Rh₇Co in Fm3̄m | r²SCAN+rVV10 (remark: not the ground state) | average DOS within approximately ±0.4 eV of the Fermi level 1.113 states/eV per atom | spin polarization ratio near the Fermi energy -6.31 % | largest local magnetic moment (spin contribution) 2.323 Bohr magnetons
SrRuIrSi₂ in I4̄m2, (100) face, thickness t = 8.3 Å | MVS | average DOS within approximately ±0.2 eV of the Fermi level 0.473 states/eV per atom
Pb3SnO6 in R-3, (11-20) surface, 5.9 Å film | DFT (PBEsol) | ionisation energy 5.01 eV
HfCoNiIn in F4̄3m | r2SCAN meta-GGA | average DOS within approximately ±0.2 eV of the Fermi level 0.251 states/eV per atom | average electron speed at the Fermi level 4.768 10⁵ m/s | spin polarization ratio near the Fermi energy 41.33 % | largest local magnetic moment (spin contribution) 1.565 Bohr magnetons
TiMo₆Co in C2/m, neutral Mo-site vacancy (next to 2 Co, 10 Mo and 2 Ti), supercell of 24 atoms | r²SCAN+rVV10 | average DOS within approximately ±0.4 eV of the Fermi level 0.802 states/eV per atom | spin polarization ratio near the Fermi energy 7.10 % | total magnetization of the cell 6.044 Bohr magnetons | largest local magnetic moment (spin contribution) 1.846 Bohr magnetons
V₈O in P4₂/mnm | DFT (PBEsol) | bulk modulus B 215 GPa
LaPdAuSn₂ in P4/nmm | HSE12 | average DOS within approximately ±0.2 eV of the Fermi level 0.305 states/eV per atom
La₂Ru₃CoGa₄ in P4̄m2 | HSE06 hybrid DFT | average DOS within approximately ±0.4 eV of the Fermi level 0.416 states/eV per atom
SrAl₂H₂, (112̄0)-cut slab, approx. thickness 14 Å, O instead of the outermost H | DFT (PBEsol) | vacuum work function 3.83 eV
TiSiC2 in P3m1, B substituting for Si, 1 in 9 | r²SCANh (remark: doubtful) | total magnetization of the cell 0.000 Bohr magnetons | largest local magnetic moment (spin contribution) 0.000 Bohr magnetons
TiN₃Cl₃ in P1̄, Te dopant on a Cl site (site 2 of 3), 1 of 12 replaced | r²SCAN+rVV10 | total magnetization of the cell 1 Bohr magnetons | largest local magnetic moment (spin contribution) 0.558 Bohr magnetons
MoAl in P4/nmm, (100) face, thickness t = 8.0 Å | HSE06 hybrid DFT | vacuum work function 4.04 eV
Zn₄SSeTe₂ in R3m, Br dopant on a Se site (site 2 of 2), 1 of 6 replaced | r2SCAN meta-GGA | lattice constant a 4.156 angstrom | unit-cell edge length c 80.87 angstrom | mean dopant–neighbour distance over the 4 closest atoms 2.724 angstrom | ΔV_atom/V_atom 1.770 %
Sc₆Au₅Ga in C2/m, neutral N in an interstitial position, supercell of 36 atoms | GAM | average DOS within approximately ±0.4 eV of the Fermi level 0.908 states/eV per atom
MoBiF₆ in R3̄, neutral antisite Bi on the Mo sublattice, 32-atom supercell, referenced to the pure elements | DFT (PBEsol) | energy of formation -0.62 eV
Sc₄PtAu₃ in Pmmm, neutral Sc-site vacancy (next to 8 Au), 32-atom supercell, referenced to the pure elements | BEEF-vdW (remark: doubtful: it includes the strain energy of another functional's geometry) | energy of formation 1.87 eV
LaNiN in P4₂/mmc | DFT (PBEsol) | stiffness matrix element C33 198.7 GPa | stiffness matrix element C44 39.00 GPa | Poisson's ratio (Hill) 0.344
LuCo2Ge2 in I4/mmm, Ta substituting for Lu, 1 in 5 | DFT (PBEsol) | average DOS within approximately ±0.4 eV of the Fermi level 0.655 states/eV per atom
Mg₃Pd₃Ga₂ in Cmcm | MACE-MPA-0 (machine-learned potential) | bulk modulus B 76 GPa
LiRuBi₂O₆ in P2₁/c, neutral O-site vacancy (4-fold site), supercell of 40 atoms | MGGAC (remark: not the ground state) | total magnetization of the cell 10 Bohr magnetons | largest local magnetic moment (spin contribution) 1.962 Bohr magnetons
Ti₂Ru₃Ga in P4/mmm, (101) face, thickness t = 11.5 Å | HSE12s | average DOS within approximately ±0.2 eV of the Fermi level 0.344 states/eV per atom
ScIn in P4/mmm, Zr dopant on a Sc site, 1 of 16 replaced | MS-B86bl | average DOS within approximately ±0.4 eV of the Fermi level 0.832 states/eV per atom
ordered Hg₀.₅Zn₀.₅Se in I4̄2d, (110) face, thickness t = 6.3 Å | HLE16 | E_vac − E_CBM 5.07 eV
La₂RhAu₃Zn₄ in P4̄m2 | v2-sregTM | average DOS within approximately ±0.4 eV of the Fermi level 0.619 states/eV per atom